DFT results

Within LAK on r2SCAN+rVV10 geometries, 2H-MoTe2 (P63/mmc) with 6.25% of the Te atoms replaced by Sb (1.6×10²¹ cm⁻³) (bulk layered compound, periodic impurities in the neutral charge state, lattice vectors from r2SCAN+rVV10 before doping, SOC off) (remark: not checked against measurements; its carriers are neither clearly free nor bound) is found to have a shift of the conduction band edge on doping (aligned at the host's cores) of 0.061 eV, a spectral weight kept by the conduction band edge of 95 % and a share of the conduction band edge on Sb of 1.0 %. Within DFT-r2SCAN, Zn-site-doped ZnO (P63mc, [Mn]/([Mn]+[Zn]) = 6.25%, N_Mn = 2.6×10²¹ cm⁻³) (periodic dopants in charge state q = 0, undoped lattice parameters from r2SCAN, w/o SOC) (remark: not checked against measurements) is found to have a shift of the conduction band edge on doping (aligned at the host's cores) of 0.068 eV, a spectral weight kept by the conduction band edge of 98 %, a share of the conduction band edge on Mn of 2.4 % and a spin splitting of the conduction band edge (minority minus majority) of 0.083 eV. cubic BN (F-43m) with Zn on 3.12% of the B sites (2.7×10²¹ cm⁻³) (periodic array of neutral dopants, at the undoped r2SCAN lattice, no spin-orbit coupling) was studied in TASK on r2SCAN geometries (remark: not checked against measurements; its carriers are neither clearly free nor bound), where its shift of the conduction band edge on doping (aligned at the host's cores) equals 0.121 eV, its spectral weight kept by the conduction band edge equals 96 %, its share of the conduction band edge on Zn equals 4.7 % and its spin splitting of the conduction band edge (minority minus majority) equals 0.006 eV. Within HSE06 on r2SCAN+rVV10 geometries, WS2 (2H polytype, P63/mmc) containing 7.7×10²⁰ Zr atoms per cm³ on 4.17% of its W lattice sites (bulk layered compound, periodic impurities in the neutral charge state, lattice vectors from r2SCAN+rVV10 before doping, SOC off) (remark: not checked against measurements) is found to have a shift of the conduction band edge on doping (aligned at the host's cores) of 0.048 eV, a spectral weight kept by the conduction band edge of 96 % and a share of the conduction band edge on Zr of 0.5 %. MoS2 (2H polytype, P63/mmc) containing 7.7×10²⁰ Ru atoms per cm³ on 4.17% of its Mo lattice sites (bulk layered material, dopants in the neutral charge state, periodically repeated, pristine-host r2SCAN+rVV10 cell, C2v (mm2) point symmetry at the dopant site, without SOC) was studied in LAK on r2SCAN+rVV10 geometries (remark: not checked against measurements; another form is close in energy, and other methods may prefer it), where its shift of the conduction band edge on doping (aligned at the host's cores) equals -0.007 eV, its spectral weight kept by the conduction band edge equals 77 % and its share of the conduction band edge on Ru equals 2.3 %. Within HSE06 on r2SCAN geometries, 3C-SiC (F-43m) with Be on 6.25% of the Si sites (3.0×10²¹ cm⁻³) (periodic array of neutral dopants, at the undoped r2SCAN lattice, site symmetry -43m, no spin-orbit coupling) (remark: not checked against measurements; another form is close in energy, and other methods may prefer it; its carriers are neither clearly free nor bound) is found to have a shift of the conduction band edge on doping (aligned at the host's cores) of 0.277 eV, a spectral weight kept by the conduction band edge of 99 % and a share of the conduction band edge on Be of 1.2 %. Within r2SCAN on r2SCAN+rVV10 geometries, 2H-WSe2 (P63/mmc) with Mn on 4.17% of the W sites (6.7×10²⁰ cm⁻³) (bulk layered crystal, periodic array of neutral dopants, at the undoped r2SCAN+rVV10 lattice, site symmetry mm2, no spin-orbit coupling) (remark: not checked against measurements; another form is close in energy, and other methods may prefer it) is found to have a shift of the conduction band edge on doping (aligned at the host's cores) of 0.047 eV, a spectral weight kept by the conduction band edge of 83 %, a share of the conduction band edge on Mn of 2.0 % and a spin splitting of the conduction band edge (minority minus majority) of -0.070 eV. diamond (Fd-3m) with Al on 0.781% of the C sites (1.4×10²¹ cm⁻³) (periodic array of neutral dopants, at the undoped r2SCAN lattice, no spin-orbit coupling) was studied in DFT-r2SCAN (remark: not checked against measurements; its carriers are neither clearly free nor bound), where its shift of the conduction band edge on doping (aligned at the host's cores) equals 0.041 eV, its spectral weight kept by the conduction band edge equals 97 %, its share of the conduction band edge on Al equals 1.3 % and its spin splitting of the conduction band edge (minority minus majority) equals 0.009 eV.